DFT results

LAK + Landauer transport gives the C11b MoSi2(110) / about 5 Å of melt-quenched TaN / C11b MoSi2(110) junction (lowest-energy of 3 small samples, layers listed bottom to top, close-packed rows parallel) (remark: the same calculation in r2SCAN missed its lab check on sharp joins of pure metals; a learned potential made the glass; sensitive to the cell, as the crystal has few channels) an areal resistance of 29.7 fΩ m², a mean reflection coefficient for electrons of 75.7 % and a Landauer conductance per unit cross-sectional area of 0.02551 ×10¹⁵ S/m².
transition-state theory on ωB97M-V//r²SCAN+rVV10 with a CCSD(T) cluster correction gives the etch step (*CH2)(*O)2SiF + HF(g) + H2O(g) → (*O)2SiF2 + *CH3 + H2O(g) (HF breaking the Si-C back bond, with H2O as the proton's relay; CH2 in place of one of the site's O neighbours) on OH-covered SiO2 (101) surface (α-cristobalite model) with 4.9 (Si-O)3Si-OH groups per nm² (lateral cell area of 1.63 nm²) (remark: r2SCAN+rVV10 missed its lab check on barriers) a log10(k/s⁻¹) from the adsorbed state at 25 °C of -28.6, a log10(k/s⁻¹) from the adsorbed state at 250 °C of -11.4 and a log10(k/s⁻¹) from the adsorbed state at 600 °C of -2.2.
r²SCAN+rVV10 predicts that the etch step (*N)SiF3 + HF(g) + NH3(g) → *NH + NH3(g) + SiF4(g) (HF breaking the last Si-N back bond, with NH3 as the proton's relay; once the site has reacted with 2 HF) on a-Si3N4 with coverages of 4.3 nm⁻² for F and 4.3 nm⁻² for NH (Si site with initial Si-F bond lengths of 1.57, 1.58 and 1.58 Å and Si-N of 1.67 Å, cleavage of the 1.67 Å bond, 1.16 nm² surface cell) (remark: one patch of a glass that a learned potential made; one site of one small amorphous model; the surface is metastable, as it has a lower form) has a HOMO level of the slab before the etch step (E_vac = 0) of -6.19 eV and a slab LUMO energy vs. vacuum before the reaction step of -1.97 eV.
r²SCAN+rVV10 gives one Ar atom in amorphous Nb2O5 (at one cell's lowest site, centred 2.61 Å from the nearest atom of the undisturbed glass, closest contact Ar to O 2.77 Å, at rest) (remark: a learned potential made the glass) a harmonic wavenumber ν̃ of the highest-frequency guest mode in a rigid glass matrix of 170 cm-1, a 2nd highest harmonic vibrational wavenumber of the guest in the rigid glass of 130 cm-1 and a 3rd largest harmonic wavenumber of the guest species with the host immobilized of 110 cm-1.
LAK on r²SCAN geometries gives an In atom (with a share of the trapped electrons; neighbours O at 2.10, 2.19, 2.32, 2.34 and 2.47 Å; nearest metal In at 2.84 Å; 2.22 Å from the defect) at an O vacancy (charge 0; the missing O was bonded to 4 In; nearest metals In at 2.1 Å, In at 2.2 Å, In at 2.6 Å, In at 2.7 Å and Zn at 3.3 Å) in amorphous In-Zn-O with In:Zn = 5:1 (remark: such values missed their lab check, which had only other elements; a learned potential made the glass; the structure isn't a minimum in HSE06) a C_Q (e²qQ/h) of ¹¹⁵In of -267 MHz and an asymmetry parameter of the nuclear quadrupole interaction of 0.83.
DFT (r2SCAN) gives a vacancy–vacancy defect pair (V_Ge–V_Si) in zinc-blende Si0.5Ge0.5 [F-43m, No. 216] (ordered alloy, lowest-energy configuration for each charge state) (remark: the spin is unsure; not checked against measurements) an Ω_rel for q = -3 with EF at the valence-band maximum of -32.7 Å^3, a relaxation volume for q = -3, EF at the CBM of -24.2 Å^3, a biaxial strain coefficient of the defect formation energy ((001) plane, tensile positive), lowest value over all orientations, charge state -3, Fermi energy at the valence-band edge of 186 meV/%, a largest (most positive) strain derivative of the formation energy among defect orientations, (001) biaxial tension, charge state -3, Fermi level at the valence band maximum of 242 meV/%, a rate of change of the formation energy with uniaxial-stress tensile strain along [110], q = -3, Fermi energy at the valence band edge, lowest value over orientations of 64 meV/% and an upper limit over orientations of the formation energy vs. tensile strain slope, uniaxial stress along [110], charge -3, Fermi energy at the valence band edge of 163 meV/%.
r²SCAN on r²SCAN+rVV10 geometries gives a surface Si atom (bonded to 4 Ni and Si, and to N of the adsorbate; 0.1 Å above the adsorbate-free surface's top heavy atom) beside adsorbed atomic N on clean NiSi(010) (Pnma setting, b the shortest axis) (adsorption density 0.89 nm⁻²) (remark: the thin slab distorts; the surface is metastable, as it has a lower form) a Bader charge on Si in the ground state of 1.13 e and a QTAIM charge of Si in the presence of the core hole, including the hole's charge of 0.44 e.
DFT (r2SCAN) predicts that an O atom (bonded to 2 In and 1 Zn at 1.95 to 2.06 Å) in a-InGaZnO (In:Ga:Zn = 4:2:3) (defect-free, melt-quenched sample 3) (remark: such values missed their lab check; a learned potential made the glass) has a ¹⁷O quadrupole coupling constant (C_Q) of 5.25 MHz and an asymmetry parameter of the nuclear quadrupole interaction of 0.58.